Within CCSD(T)//ωB97X-D3(BJ), the gas-phase ion-pair formation e⁻ + SnMe2F → SnMe2⁺ + F⁻ + e⁻ (remark: not checked against measurements) is found to have a thermochemical threshold energy at 0 K of 8.44 eV. Within PBE0-D3(BJ)//ωB97X-D3(BJ), the EI fragmentation P(NCO)3 + e⁻ → [NCO]⁺ + P(NCO)2 + 2e⁻ (gas phase) (remark: not checked against measurements) is found to have a thermochemical threshold energy at 0 K of 15.29 eV. Within PBE0-D3(BJ)//ωB97X-D3(BJ), the gas-phase dissociative electron attachment e⁻ + CH2Br → CHBr + H⁻ (remark: not checked against measurements; a ground state's spin is unsure) is found to have a thermochemical threshold energy at 0 K of 3.93 eV. Within ωB97M-V//ωB97X-D3(BJ), the gas-phase dissociative ionization e⁻ + InMe2(CH2SiMe3) → InMe(CH2SiMe3) + CH3⁺ + 2 e⁻ (remark: not checked against measurements) is found to have a thermochemical threshold energy at 0 K of 12.48 eV. ion-pair production in the gas phase (e + SnH(NH2) → Sn(NH2)⁺ + H⁻ + e) was studied in r²SCAN-D4//ωB97X-D3(BJ) (remark: not checked against measurements), where its thermochemical threshold energy at 0 K equals 8.66 eV. Within ωB97M-V//ωB97X-D3(BJ), the gas-phase reaction e + SbHCl2 → SbCl2 + H⁺ + 2e (remark: not checked against measurements) is found to have a thermochemical threshold energy at 0 K of 16.02 eV. Within ωB97M-V//ωB97X-D3(BJ), the gas-phase ion-pair formation e⁻ + FeCp2 → FeCp⁺ + Cp⁻ + e⁻ (remark: not checked against measurements) is found to have a thermochemical threshold energy at 0 K of 8.97 eV. the EI fragmentation ScCl3(OH2) + e⁻ → [H2O]⁺ + ScCl3 + 2e⁻ (gas phase) was studied in ωB97M-V//ωB97X-D3(BJ) (remark: not checked against measurements), where its thermochemical threshold energy at 0 K equals 13.71 eV. the SiCl2⁺ + SiH3 + 2e⁻ channel in electron ionization of gas-phase Si(SiH3)Cl2 was studied in ωB97M-V//ωB97X-D3(BJ) (remark: not checked against measurements), where its thermochemical threshold energy at 0 K equals 11.03 eV. Within ωB97M-V//ωB97X-D3(BJ), the gas-phase dissociative electron attachment e⁻ + InMe3(thf) → InMe2(thf)⁻ (as loosely held pieces) + CH3 (thf: tetrahydrofuran) (remark: not checked against measurements) is found to have a thermochemical threshold energy at 0 K of 1.85 eV. Within B2GP-PLYP-D3(BJ)//ωB97X-D3(BJ), the gas-phase dissociative electron attachment e⁻ + AlMe2(Me-amd) → AlMe2⁻ + Me-amd (Me-amd: N,N'-dimethylacetamidinato) (remark: not checked against measurements) is found to have a thermochemical threshold energy at 0 K of 4.44 eV. Within B2GP-PLYP-D3(BJ)//ωB97X-D3(BJ), the gas-phase dissociative electron attachment e⁻ + ZrF2(NMe2)2 → ZrF(NMe2)2⁻ + F (remark: not checked against measurements) is found to have a thermochemical threshold energy at 0 K of 6.37 eV. Within B2GP-PLYP-D3(BJ)//ωB97X-D3(BJ), the gas-phase ion-pair formation e⁻ + InMe(OH) → InMe⁺ + OH⁻ + e⁻ (remark: not checked against measurements) is found to have a thermochemical threshold energy at 0 K of 8.00 eV. the gas-phase dissociative ionization e⁻ + InMe(PH3) → In(PH3)⁺ + CH3 + 2 e⁻ was studied in PBE0-D3(BJ)//ωB97X-D3(BJ) (remark: not checked against measurements), where its thermochemical threshold energy at 0 K equals 7.37 eV. the gas-phase ion-pair formation e⁻ + AlHPh → AlPh⁺ + H⁻ + e⁻ was studied in r²SCAN-D4//ωB97X-D3(BJ) (remark: not checked against measurements), where its thermochemical threshold energy at 0 K equals 8.85 eV. Within CCSD(T)//ωB97X-D3(BJ), the gas-phase ion-pair formation e⁻ + V(O)Me → VO⁺ + CH3⁻ + e⁻ (remark: not checked against measurements; some of this molecule's thresholds have a large triples correction) is found to have a thermochemical threshold energy at 0 K of 9.60 eV. the gas-phase dissociative ionization e⁻ + Ta(iPr)Cl4 → TaCl4 + iPr⁺ + 2 e⁻ was studied in PBE0-D3(BJ)//ωB97X-D3(BJ) (remark: not checked against measurements), where its thermochemical threshold energy at 0 K equals 9.39 eV. Within ωB97M-V//ωB97X-D3(BJ), the gas-phase dissociative electron attachment e⁻ + dmbd → CH3C(CH2)C(CH)CH3⁻ + H (parent molecule: 2,3-dimethyl-1,3-butadiene) (remark: not checked against measurements) is found to have a thermochemical threshold energy at 0 K of 3.67 eV. Within PBE0-D3(BJ)//ωB97X-D3(BJ), the gas-phase dissociative electron attachment e⁻ + ZnEt(OSiH3) → Zn(OSiH3)⁻ + C2H5 (remark: not checked against measurements) is found to have a thermochemical threshold energy at 0 K of 0.85 eV. the gas-phase dissociative ionization e⁻ + AsCl2(NHtBu) → AsCl2 + NHtBu⁺ (rearranged) + 2 e⁻ was studied in r²SCAN-D4//ωB97X-D3(BJ) (remark: not checked against measurements), where its thermochemical threshold energy at 0 K equals 7.65 eV. ion-pair production in the gas phase (e + RhFCl → RhF⁺ + Cl⁻ + e) was studied in CCSD(T)//ωB97X-D3(BJ) (remark: not checked against measurements), where its thermochemical threshold energy at 0 K equals 9.15 eV. the reaction InCl(OH)2(g) + e⁻ → In(OH)2(g) + Cl⁻(g) was studied in r²SCAN-D4//ωB97X-D3(BJ) (remark: not checked against measurements), where its thermochemical threshold energy at 0 K equals 0.10 eV. Within r²SCAN-D4//ωB97X-D3(BJ), the gas-phase dissociative electron attachment e⁻ + Hf(NMe2)3(OH) → Hf(NMe2)3⁻ + OH (remark: not checked against measurements) is found to have a thermochemical threshold energy at 0 K of 5.55 eV. Within r²SCAN-D4//ωB97X-D3(BJ), the gas-phase ion-pair formation e⁻ + SMe → CH3⁺ + S⁻ + e⁻ (parent molecule: methanethiyl radical) (remark: not checked against measurements) is found to have a thermochemical threshold energy at 0 K of 11.07 eV.